low-density a-InGaZnO4 model with ρ = 5.24 g·cm⁻³, In atom (bonded to 5 O; 3.98 Å from the defect) at an O vacancy (charge +2; the missing O was bonded to 1 Ga and 2 Zn; nearest metals Zn at 1.9 Å, Zn at 2.0 Å, Ga at 2.2 Å, Zn at 3.3 Å and Ga at 3.5 Å)
functional: HSE06 on r2SCAN geometries
remark: such values missed their lab check, which had only other elements; a learned potential made the glass
¹¹⁵In quadrupolar coupling constant C_Q: -162 MHz